Computed values

1. ZnF$_2$ surface with (110) orientation, reaction Zn(CH3COO)* + F* + CH3COOH(g) → Zn(CH3COO)2* + HF(g) at a top Zn atom (originally bonded to 5 F), 1.65 nm² cell: r2SCAN+rVV10 (remark: not checked against measurements; a state may be metastable) reaction energy of the ligand uptake step -0.32 eV